Calculations on N replacing Si near the interface of Si3N4 on Si(001) (4.3 Å into the Si from interface 1) with HISS (remark: one site in one model; shallow levels aren't counted) yield a stable charge with the Fermi level at the VBM of Si of 1 e and a stable charge with the Fermi level at the CBM of Si of -1 e. Calculations on a surface Ta atom (bonded to 5 N and H, and to C of the adsorbate; 0.6 Å below the adsorbate-free surface's top heavy atom) beside intact adsorbed AlMe2(OiPr) on clean (100) facet of the cubic polymorph of TaN (distorted structure) (coverage 0.65 per nm²) with PBEsol ΔSCF on r2SCAN+rVV10 geometries (remark: its lab check passed, but had no case like this; the thin slab distorts; the surface is metastable, as it has a lower form; the slab is probably too thin, so it may be 0.4 eV off) yield a core-level Ta 4f7/2 binding-energy shift (relative to the substrate's own line) of -0.18 eV. With r2SCAN+rVV10, we obtain for C-doped CaTiO3 perovskite (1 C replacing Ti per 8 f.u.) (stress-free, space group P1, pseudocubic axes a ≤ b ≤ c) (remark: not checked against measurements; includes local shifts around the defects) a mean polar displacement of Ti along a of 0.029 Å, a mean polar displacement of Ti along b of 0.032 Å and a mean polar displacement of Ti along c of 0.078 Å. With ωB97M-V//PBE0-D3(BJ), we obtain for the gas-phase reaction [ZnMe(NEtMe)]2 → 2 ZnMe(NEtMe) (remark: not checked against measurements) a Gibbs energy of reaction at 500 K and 1 bar of 26 kJ/mol and a Gibbs energy of reaction at 700 K and 1 bar of -16 kJ/mol.